Computed values

WMo4Si3 [I4/mcm] by r²SCAN -> formation energy per atom -0.36 eV/atom
Br6 Fr2 In1 Y1 [Fm-3m, cubic] by r2SCAN+rVV10 -> formation energy per atom -1.82 eV/atom
Nb5Ru6Ge [Immm] by r²SCAN -> formation energy per atom -0.33 eV/atom
Fe5 Li6 O12 [C2, monoclinic] by r2SCAN+U -> formation energy per atom -1.80 eV/atom